Calculated properties

a ZnRhScMg(110) slab (space group #216) (6.8 Å slab) was studied in BEEF-vdW (remark: doubtful: it includes the strain energy of another functional's geometry), where its γ<sub>surf</sub> equals 1.20 J m⁻². Within EAM (force field), a CuAu<sub>2</sub>(010) slab (space group #62) (8.0 Å slab) is found to have a γ<sub>surf</sub> of 1.40 J m⁻².